compound & case & functional & remark & ¹¹⁵In NMR quadrupolar coupling parameter C_Q [MHz] \\
\hline
amorphous phase of InGaZnO$_{4}$ (270 K/ps quench) & In atom (bonded to 5 O at 2.09 to 2.24 Å), quenched sample no. 3, free of defects & r²SCAN with semicore states & such values missed their lab check, which had only other elements; a learned potential made the glass & 324 \\